Relaxed structures from a DFT study of Ru substituting for Al at the coincidence interface of Al3Sc(111) with Ru(0001)

They can include metastable forms and reference structures, such as a clean host or a free molecule. Learned potentials proposed many of the starting structures, and made any amorphous part.

A slab (Al53Ru53Sc18), relaxed in r2SCAN with the first 25 atoms held:
124
Lattice="8.6688 5.0049 0 -8.6688 5.0049 0 0 0 33.41" pbc="T T F"
Ru -1.451 5.388 12.631
Ru 0.715 7.212 12.631
Ru -1.948 8.176 12.631
Ru -0.724 2.643 12.686
Ru -3.372 3.462 12.69
Ru 3.98 3.913 12.686
Ru -5.941 4.21 12.686
Ru 1.166 4.573 12.726
Ru 6.014 5.797 12.69
Ru -3.962 6.317 12.726
Ru 3.343 6.512 12.69
Ru 0.112 9.886 12.726
Ru 1.995 1.92 12.762
Al 3.46 2.649 14.802
Al -2.259 2.723 14.794
Al 0.631 2.825 14.802
Al 4.817 5.203 14.794
Al -6.775 5.292 14.802
Al 3.427 7.845 14.794
Al -0.731 5.261 14.937
Al -2.418 7.616 14.937
Al 0.465 7.899 14.937
Sc -3.725 5.145 14.993
Sc 7.647 5.262 14.993
Sc 2.063 5.365 14.993
Ru -1.111 1.146 6.503
Ru 3.547 2.308 6.502
Ru 0.882 3.063 6.5
Ru -1.789 3.835 6.504
Ru 5.547 4.231 6.504
Ru -4.45 4.615 6.504
Ru 2.883 4.992 6.504
Ru -7.11 5.382 6.501
Ru 0.206 5.763 6.5
Ru -2.447 6.547 6.5
Ru 4.885 6.92 6.505
Ru 2.226 7.692 6.505
Ru -0.44 8.453 6.5
Ru 1.996 1.917 8.514
Ru -0.673 2.674 8.518
Ru -3.346 3.463 8.523
Ru 3.986 3.849 8.519
Ru -5.994 4.233 8.517
Ru 1.317 4.597 8.515
Ru -1.354 5.377 8.508
Ru 6.005 5.769 8.523
Ru -4.012 6.169 8.516
Ru 3.328 6.527 8.523
Ru 0.674 7.295 8.507
Ru -2.001 8.094 8.507
Ru 0.013 9.999 8.514
Ru -1.085 1.122 10.613
Ru 3.532 2.323 10.617
Ru 0.874 3.05 10.616
Ru -1.798 3.832 10.609
Ru 5.547 4.246 10.609
Ru -4.445 4.656 10.614
Ru 2.841 4.984 10.613
Ru -7.094 5.389 10.616
Ru 0.193 5.745 10.581
Ru -2.46 6.573 10.581
Ru 4.883 6.925 10.595
Ru 2.233 7.689 10.608
Ru -0.419 8.455 10.58
Al 0.547 1.097 17.281
Al -3.782 3.57 17.307
Sc -0.884 3.573 17.303
Al 1.995 3.587 17.281
Sc 4.857 3.591 17.295
Al -5.24 6.095 17.281
Al -2.323 6.084 17.318
Al 0.545 6.119 17.316
Al 3.449 6.115 17.309
Al 6.302 6.101 17.307
Al -0.921 8.585 17.32
Sc 1.998 8.62 17.295
Sc 1.988 1.927 19.647
Al -0.901 1.926 19.67
Al -5.241 4.428 19.665
Al -2.335 4.424 19.679
Al 0.548 4.432 19.667
Al 3.434 4.429 19.67
Al 6.312 4.424 19.681
Al -3.791 6.933 19.662
Sc -0.904 6.932 19.67
Al 1.988 6.946 19.682
Sc 4.877 6.934 19.661
Al 0.54 9.437 19.667
Al -2.359 2.757 22.04
Al 0.546 2.762 22.025
Al 3.432 2.771 22.03
Al -6.688 5.261 22.029
Sc -3.799 5.27 22.02
Al -0.903 5.279 22.041
Sc 1.991 5.275 22.041
Al 4.875 5.261 22.043
Sc 7.761 5.261 22.042
Al -2.351 7.766 22.04
Al 0.545 7.772 22.04
Al 3.432 7.772 22.041
Al 0.517 1.065 24.434
Sc -0.9 3.596 24.377
Al 2.001 3.636 24.433
Sc 4.866 3.588 24.393
Al -5.233 6.097 24.386
Al 0.588 6.099 24.433
Al 3.427 6.105 24.445
Al 6.344 6.061 24.434
Al -0.91 8.61 24.445
Sc 1.99 8.617 24.392
Al -3.76 3.639 24.454
Al -2.366 6.048 24.456
Ru -2.264 4.381 26.508
Sc 2.03 1.905 26.707
Al -0.898 1.963 26.824
Al 0.516 4.414 26.827
Al -5.051 4.456 26.776
Al -3.721 6.763 26.776
Sc -0.9 6.894 26.766
Sc 4.914 6.954 26.767
Al 6.347 4.418 26.89
Al 3.385 4.452 26.885
Al 2.012 6.92 26.891
Al 0.503 9.467 26.89
